Computed values

## Ag2O (Immm)
GGA-PBE results
density: 8.41 g/cm³
energy above competing phases: 70 meV/atom
cohesive energy: 2.75 eV/atom
states at Fermi level: 0.26 per eV per atom
experiment: Ag2O (Pn-3m): cohesive energy 849.32 kJ/mol (enthalpy of atomisation at 298.15 K); Ag2O (cubic, Pn-3m): density 7.143 g/cm³ (289.8 K)

## Nb2VN5 (C2/m)
r²SCAN results
density: 5.47 g/cm³
energy above competing phases: 200 meV/atom
cohesive energy: 6.04 eV/atom
states at Fermi level: 0.02 per eV per atom